formula & system & functional & reacting Ru-O distance at the transition state (shortest of 3) [Å] & reacting Ru-O distance at the transition state (longest of 3) [Å] & reacting Ru-Ru distance at the transition state [Å] \\
\hline
Ru(0001) (clean surface) & reaction Ru(acac)3 → Ru(acac)2* + acac* (Ru(acac)3 = tris(acetylacetonato)ruthenium) at a full inhibitor layer of aniline (bound by aniline → C6H6N* + ½ H2; 1.9 per nm²), less one molecule per cell,, supercell area of 1.57 nm² & r2SCAN+rVV10 & 2.12 & 2.91 & 2.55 \\